Crystal	Symmetry	Case	Method	Remark	ω_max(Γ) [1/cm]
Cd2Sn2S3Se	#8	cell parameters taken from Sn2Pb2S3Se	PBEsol	without LO-TO splitting	241